Computed values

transition-state theory on rev-vdW-DF2//r2SCAN+rVV10 predicts that the reaction O-Ti(OiPr)3* + H2O → O-Ti(OH)(OiPr)2* + iPrOH (co-reactant's ligand exchange; following O-H* + Ti(OiPr)4 → O-Ti(OiPr)3* + iPrOH; the grafted Ti is bonded to two O and one OH of the surface) on OH-covered a-Ta2O5 with 4.7 OH nm⁻² (1.27 nm² cell) (remark: r2SCAN+rVV10 missed its lab check on barriers; one patch of a glass that a learned potential made; the barrier may be largely the molecule's release from another site; the products lie above the transition state) has a log10 of the rate of crossing the barrier in s⁻¹ (from the gas at 1 Torr, per free site, 100 °C) of 0.0, a log10 of the rate of crossing the barrier in s⁻¹ (from the gas at 1 Torr, per free site, 200 °C) of 0.4, a log10 of the rate of crossing the barrier in s⁻¹ (from the gas at 1 Torr, per free site, 300 °C) of 0.7, a log10 of the rate of crossing the barrier in s⁻¹ (from the gas at 1 Torr, per free site, 400 °C) of 0.9, a log10 of the rate constant of crossing the barrier in s⁻¹ (from the adsorbed state, 100 °C) of 3.4 and a log10 of the rate constant of crossing the barrier in s⁻¹ (from the adsorbed state, 200 °C) of 5.3.
transition-state theory on rev-vdW-DF2//r2SCAN+rVV10 gives the etch step (*C)2(*CH)CH + CH3(g) → (*C)2(*CH)C• + CH4(g) (CH3• taking H) on diamond(100)-(2×1), with one H on each dimer atom (1.01 nm² cell) (remark: r2SCAN+rVV10 missed its lab check on barriers; semilocal DFT tends to lower or remove radicals' barriers) a log10 of the rate of crossing the barrier in s⁻¹ (from the gas at 1 Torr, per free site, 25 °C) of 1.2, a log10 of the rate of crossing the barrier in s⁻¹ (from the gas at 1 Torr, per free site, 250 °C) of 2.3, a log10 of the rate of crossing the barrier in s⁻¹ (from the gas at 1 Torr, per free site, 600 °C) of 3.0 and a log10 of the rate constant of crossing the barrier in s⁻¹ (from the adsorbed state, 25 °C) of 7.1.
transition-state theory on rev-vdW-DF2//r2SCAN+rVV10 predicts that the reaction Si2Cl6(g) → Si2Cl5* + Cl* (dissociative adsorption) at two bonded surface atoms (bare Ge and bare Ge) on otherwise H-terminated Ge(110) (1.36 nm² cell) (remark: r2SCAN+rVV10 missed its lab check on barriers) has a log10 of the rate of crossing the barrier in s⁻¹ (from the gas at 1 Torr, per free site, 300 °C) of -2.0, a log10 of the rate of crossing the barrier in s⁻¹ (from the gas at 1 Torr, per free site, 400 °C) of -1.7, a log10 of the rate of crossing the barrier in s⁻¹ (from the gas at 1 Torr, per free site, 500 °C) of -1.4, a log10 of the rate constant of crossing the barrier in s⁻¹ (from the adsorbed state, 300 °C) of 7.0, a log10 of the rate constant of crossing the barrier in s⁻¹ (from the adsorbed state, 400 °C) of 7.7 and a log10 of the rate constant of crossing the barrier in s⁻¹ (from the adsorbed state, 500 °C) of 8.3.
transition-state theory on RPBE//r2SCAN+rVV10 predicts that the etch step Br2(g) → Br (on 1 S) + Br (on 2 Zn) (Br2 breaking its Br-Br bond) on bare ZnS(110) of the F4̄3m zinc-blende polymorph (1.22 nm² cell) (remark: not checked against measurements; a lower path may exist) has a log10 of the rate of crossing the barrier in s⁻¹ (from the gas at 1 Torr, per free site, 600 °C) of -0.4.
transition-state theory on r2SCAN+rVV10 gives the etch step H(g) → H (on the site's own C), with the surface's Si-C (the named bond) parted, which frees CH4 (the first reaction of H• near the C-Si back bond of (*Si)CH3; once the site has reacted with 2 H2) on 4H-SiC(000-1), with one H on each top C atom (0.98 nm² cell) (remark: this method missed its lab check on barriers; another bond may react more easily; on the hexagonally stacked one of this polytype's two terraces; semilocal DFT tends to lower or remove radicals' barriers) a log10 of the rate of crossing the barrier in s⁻¹ (from the gas at 1 Torr, per free site, 25 °C) of 2.1, a log10 of the rate of crossing the barrier in s⁻¹ (from the gas at 1 Torr, per free site, 250 °C) of 3.5 and a log10 of the rate of crossing the barrier in s⁻¹ (from the gas at 1 Torr, per free site, 600 °C) of 4.3.
transition-state theory on r2SCAN+rVV10 predicts that the reaction H2O → OH* + H* (dissociative adsorption) on uncovered Re(0001) surface (1.05 nm² cell) (remark: this method missed its lab check on barriers) has a log10 of the rate of crossing the barrier in s⁻¹ (from the gas at 1 Torr, per free site, 100 °C) of 3.2, a log10 of the rate of crossing the barrier in s⁻¹ (from the gas at 1 Torr, per free site, 200 °C) of 3.1, a log10 of the rate of crossing the barrier in s⁻¹ (from the gas at 1 Torr, per free site, 300 °C) of 3.0, a log10 of the rate of crossing the barrier in s⁻¹ (from the gas at 1 Torr, per free site, 400 °C) of 3.0, a log10 of the rate constant of crossing the barrier in s⁻¹ (from the adsorbed state, 100 °C) of 4.3 and a log10 of the rate constant of crossing the barrier in s⁻¹ (from the adsorbed state, 200 °C) of 6.0.
transition-state theory on HSE06-D3(BJ)//r2SCAN+rVV10 gives the etch step (*O)SiF3 + CF3(g) → *O• + SiF3(CF3)(g) (CF3• breaking the last Si-O back bond, from the Si side; once the site has reacted with 1 HF) on a-SiO2 surface, F surface density 4.1 nm⁻² (at a site where one Si atom starts bonded to F at 1.56, F at 1.56, F at 1.57, O at 1.60 Å, 1.45 nm² cell) (remark: this method missed its lab check on barriers; one patch of a glass that a learned potential made; one site of one small amorphous model; semilocal DFT tends to lower or remove radicals' barriers; the surface is metastable, as it has a lower form) a log10 of the rate of crossing the barrier in s⁻¹ (from the gas at 1 Torr, per free site, 25 °C) of -44.6, a log10 of the rate of crossing the barrier in s⁻¹ (from the gas at 1 Torr, per free site, 250 °C) of -24.9, a log10 of the rate of crossing the barrier in s⁻¹ (from the gas at 1 Torr, per free site, 600 °C) of -14.1, a log10 of the rate constant of crossing the barrier in s⁻¹ (from the adsorbed state, 25 °C) of -37.8, a log10 of the rate constant of crossing the barrier in s⁻¹ (from the adsorbed state, 250 °C) of -16.6 and a log10 of the rate constant of crossing the barrier in s⁻¹ (from the adsorbed state, 600 °C) of -5.4.
transition-state theory on RPBE//r2SCAN+rVV10 gives the etch step CH3F(g) → CH3 (on 1 Ru) + F (on 1 Ru) (CH3F breaking its C-F bond) on unpassivated RuO2(110) surface (1.18 nm² cell) (remark: not checked against measurements; its electronic state is in doubt; r2SCAN+rVV10's magnetism here may be an artefact) a log10 of the rate of crossing the barrier in s⁻¹ (from the gas at 1 Torr, per free site, 250 °C) of -9.6 and a log10 of the rate of crossing the barrier in s⁻¹ (from the gas at 1 Torr, per free site, 600 °C) of -4.4.